r2SCAN meta-GGA gives MgYAu2 [P4/mmm] a calculated band gap of 0.00 eV. BEEF-vdW predicts that tetragonal LaRhNiSnSb [P4/nmm, tetragonal] (-3% biaxial (100) strain at constant perpendicular cell length) has a calculated band gap of 0.00 eV. PBEsol+D3(BJ) predicts that hexagonal SiO2 [P6_222, hexagonal] (uniaxial ε_[0001] = +2.4%, ε⊥ = 0) has a calculated band gap of 5.51 eV. Measurements on unstrained SiO2 (phase not stated) find a band gap of 9.0 eV (indirect). HSE06 hybrid DFT predicts that trigonal Sr-Mg-Ag-Ga compound SrMgAg2Ga2 [P-3m1, trigonal] has a calculated band gap of 0.00 eV. PBE0 predicts that Sn2Ge2SeSTe2 [Pm] has a calculated band gap of 1.13 eV. HSE06 hybrid DFT gives tetragonal Y-Pd-Al compound YPd5Al4 [P4/mmm, tetragonal] (uniaxial ε_[100] = +1.5%, ε⊥ = 0) a calculated band gap of 0.00 eV. mBEEF gives MnGa2Al6 [P-62m] (+1% uniaxial strain along [0001]) a calculated band gap of 0.00 eV. r2SCAN meta-GGA predicts that orthorhombic SrPbHf2O6 (strontium lead hafnium oxide) [Imm2, orthorhombic] (+1.5% biaxial (100) strain at constant perpendicular cell length) has a calculated band gap of 4.02 eV. GGA-PBEsol predicts that orthorhombic CdZr3S (cadmium zirconium sulfide) [Cmcm, orthorhombic] has a calculated band gap of 0.00 eV. DFT-LDA predicts that a nanosheet of PdNb2Se6 (palladium niobium selenide) (lattice fixed to that of PdNb2S6) has a calculated band gap of 0.00 eV. SOGGA predicts that tetragonal V-Cr-Al compound V3Cr2Al [P4/mmm, tetragonal] has a calculated band gap of 0.00 eV. mTASK predicts that triclinic ICl3 [P-1, triclinic] has a calculated band gap of 2.91 eV. HSE06 hybrid DFT gives trigonal ScHfTaO6 (scandium hafnium tantalum oxide) [P-31c, trigonal] (-2.25% biaxial (0001) strain at constant perpendicular cell length) a calculated band gap of 5.26 eV. LAK predicts that rhombohedral YAlCO [R-3m, rhombohedral] has a calculated band gap of 0.97 eV. RS-DDH+SOC predicts that monoclinic Li4Ge2S5O [Cm, monoclinic] has a calculated band gap of 2.20 eV. GW (G0W0 from r2SCAN) predicts that monoclinic C2H3AuClN [P2_1/m, monoclinic] (under an applied pressure of 2 GPa) has a calculated band gap of 4.99 eV. rev-vdW-DF2 gives rhombohedral Hf3TiSe8 (hafnium titanium selenide) [R-3m, rhombohedral] (under an applied pressure of 3 GPa) a calculated band gap of 0.00 eV. r2SCAN meta-GGA gives cubic Sn3P4 (tin phosphide) [P-43m, cubic] (under an applied pressure of 2 GPa) a calculated band gap of 1.03 eV. GW (G0W0 from r2SCAN) gives trigonal LaGaWO6 (lanthanum gallium tungsten oxide) [P312, trigonal] a calculated band gap of 4.45 eV. HSE06 hybrid DFT gives monoclinic Hg2Sn2SeTe3 [C2/m, monoclinic] (lattice fixed to that of Pb2Sn2SeTe3) a calculated band gap of 0.00 eV. DD-RSH-CAM predicts that 2H-WSe2 [P63/mmc] (+1.12% shear strain between [1-100] and [11-20]) has a calculated band gap of 1.49 eV. In experiments on unstrained WSe2 (P63/mmc), the band gap is 1.2 eV (indirect). v2-sregTM gives hexagonal Mo-Ir compound MoIr7 [P-6m2, hexagonal] a calculated band gap of 0.00 eV. r2SCAN meta-GGA gives rhombohedral Eu3HgSTe3 [R3m, rhombohedral] (+3% equibiaxial strain in (11-20)) a calculated band gap of 0.00 eV. AM05 gives hexagonal Ta-Ir-Al compound Ta2IrAl3 [P6_3/mmc, hexagonal] a calculated band gap of 0.00 eV.